First-principles data

We ran r2SCAN+rVV10 on trigonal Zr₂Hf₃Se₁₀ (P-3m1, No. 164) (biaxially strained by +1% in the (0001) plane) and found that its cell volume per atom is 26 Å3/atom.